When a Ge dangling bond back-bonded to three Ge atoms near the GeO₂/Ge(001) interface (1.5 Å into the Ge from interface 2, total charge +1, reaction: Ge-H + H on an anion → bare Ge + H2) is calculated with hybrid DFT (HSE06) (remark: one path at one site in one model; the reactants have a lower arrangement; not checked against measurements), the E(initial) w.r.t. isolated neutral DB + gas-phase H₂ + hole at E_VBM(Ge) is -0.32 eV.